Simulation summary

Compound & System & Functional & Remark & Initial-state O 1s binding-energy shift (relative to its element's mean in the defect-free film) [eV] & Initial-state O 1s binding-energy shift (relative to the same atom without the defect) [eV] \\
\hline
amorphous In-Ga-Zn oxide (In:Ga:Zn = 1:4:1) & O atom (bonded to 3 Ga and 1 Zn; to 2 Ga and 1 Zn without the defect; 3.21 Å from the defect) at interstitial H (charge +1; as a hydroxyl; nearest metals Ga at 2.3 Å, Ga at 2.4 Å, Ga at 2.7 Å, Ga at 3.0 Å and Ga at 3.0 Å) & r2SCAN meta-GGA & not checked against measurements; a learned potential made the glass; without the cell's charged background, about 0.2 eV higher per unit of positive charge; with the core hole its sign may differ & -0.01 & 0.65 \\
amorphous indium gallium oxide with an atomic In:Ga ratio of 1:2 & O atom (bonded to 3 Ga; 3.04 Å from the defect) at an O vacancy holding one H (charge -1; as H on metal; the missing O was bonded to 1 In and 2 Ga; nearest metals Ga at 1.7 Å, Ga at 1.9 Å, In at 2.2 Å, In at 3.2 Å and Ga at 3.5 Å) & r2SCAN meta-GGA & not checked against measurements; a learned potential made the glass; the structure isn't a minimum in HSE06; metals trap two of the electrons, and in HSE06 such forms are almost never as stable as charge +1; without the cell's charged background, about 0.2 eV higher per unit of positive charge; with the core hole its sign may differ & 0.76 & 0.12 \\